{"formula": "trigonal Rh3AlBe2", "sg": "P-3m1, no. 164", "xc": "GGA-PBEsol", "longitudinal wave velocity of the polycrystalline aggregate [km s⁻¹]": 6.613, "transverse elastic wave velocity in the polycrystal [km s⁻¹]": 3.678, "θ_D from elastic constants [K]": 541.8}
{"formula": "alpha-quartz silica", "sg": "P3121, no. 152", "case": "+1% (0001) biaxial strain", "xc": "DFT-LDA", "remark": "doubtful", "hole effective mass m_h* harmonically averaged over directions [m0]": 3.362}
{"formula": "rhombohedral cadmium metastannate", "xc": "GGA-PBEsol", "remark": "doubtful", "hole effective mass m_h* harmonically averaged over directions [m0]": 2.489}
{"formula": "cubic AlRuWTi", "sg": "F-43m, no. 216", "xc": "r²SCAN", "minimum optical phonon frequency ω_min at the Γ point (imaginary modes negative) [cm⁻¹]": 41.82}